DFT results

According to optB88-vdW//r²SCAN+rVV10, hexanethiol adsorbed on amorphous SiO₂ film surface with an areal OH density of 4.1/nm² (in-plane cell area 1.45 nm²) (remark: not checked against measurements; one patch of a glass that a learned potential made; the slab has a lower form) has a molecular adsorption energy (negative if bound) of -1.29 eV.